Computed values

DFT (r2SCAN) run on Y5Ni2Cu in I4/mcm, no. 140 finished: interband ε2 (0.5 eV) = 78, interband ε2 (0.75 eV) = 54, interband ε2 (1 eV) = 42, interband ε2 (1.25 eV) = 31, interband ε2 (1.5 eV) = 24, interband ε2 (2 eV) = 16
r2SCAN+rVV10 run on Sr2Pt3AuBi4 in P-4m2, no. 115 finished: interband ε2 (3 eV) = 11, interband ε2 (5 eV) = 7.9
DFT (r2SCAN) run on Sr2Pt4AuAs3 in P-4m2, no. 115 finished: interband ε2 (3 eV) = 9.4, interband ε2 (5 eV) = 6.1
DFT (r2SCAN) run on PuAu2Si2 in I4/mmm, no. 139 finished: interband ε2 (3 eV) = 14, interband ε2 (5 eV) = 8.0